With r2SCAN+rVV10, we obtain for a FeNi3(100)/LiCl(100) stack a shortest distance across of 2.51 Å and an interface dipole of 1.27 eV.
With r2SCAN+rVV10, we obtain for a ZrIr3(111)/WSe2(0001) stack a shortest distance across of 2.49 Å and an interface dipole of 0.60 eV.
Calculations on a ThRh3(100)/BaSrTi2O6(110) [perovskite (100)] stack with r2SCAN+rVV10 yield a shortest distance across of 2.55 Å and an interface dipole of -0.86 eV.
With r2SCAN+rVV10, we obtain for a Pt(100)/hexagonal GaN(10-10) stack a shortest distance across of 2.06 Å and an interface dipole of 0.68 eV.
Calculations on Fm-3m HfN(100) on I4/mmm Ca2ZnN2(001) with r2SCAN+rVV10 yield a shortest distance across of 1.94 Å and an interface dipole of 0.73 eV.
With r2SCAN+rVV10, we obtain for a Ni3P(110)/GaSb(110) stack a shortest distance across of 2.30 Å and an interface dipole of 0.39 eV.
Calculations on a TiGa3(112)/GeAsSe(001) stack with r2SCAN+rVV10 yield a shortest distance across of 2.60 Å and an interface dipole of -0.24 eV.
With r2SCAN+rVV10, we obtain for a LuIr2(100)/Zr3GeO8(001) stack a shortest distance across of 2.06 Å and an interface dipole of -0.86 eV.
With r2SCAN+rVV10, we obtain for Pm-3m Ti3AlC(100) on Pnma BaCu2Se2(100) a shortest distance across of 2.43 Å and an interface dipole of -0.77 eV.
With r2SCAN+rVV10, we obtain for a Gd2BiO2(101)/hexagonal CdS(10-10) stack a shortest distance across of 2.27 Å and an interface dipole of -2.56 eV.
Calculations on an ErAs(100)/GaP(100) stack with r2SCAN+rVV10 yield a shortest distance across of 2.46 Å and an interface dipole of -0.54 eV.
Calculations on Fm-3m YSb(100) on R-3m B6P(10-11) with r2SCAN+rVV10 yield a shortest distance across of 2.40 Å and an interface dipole of -1.04 eV.